In3Cl2I (P-6m2) by MACE-MPA-0 (machine-learned potential) => single-crystal elastic constant C11 17.99 GPa, single-crystal elastic constant C12 21.19 GPa, single-crystal elastic constant C13 15.76 GPa, single-crystal elastic constant C33 30.86 GPa, single-crystal elastic constant C44 4.98 GPa
rhombohedral TiSn₃S₈ (#166) by SevenNet-0 (machine-learned potential) => V/N 23 Å³/atom
HfNiGe2 (Pmc21) by RPBE => density of states N(E) averaged over approximately EF ± 0.2 eV 0.555 states/eV per atom
orthorhombic YF₃ (yttrium fluoride) (#62), (001) biaxial strain, ε∥ = +4.5%, ε⊥ = 0 by DFT (PBE) => computed bandgap 6.9 eV